amorphous InGaZnO4 of low density (5.53 g/cm³), O atom (bonded to 2 Ga and 3 Zn at 1.86 to 2.35 Å), defect-free, quenched sample 3 by r²SCAN (remark: such values missed their lab check; a learned potential made the glass) → quadrupole coupling C_Q of ¹⁷O 1.04 MHz, field-gradient asymmetry η 0.59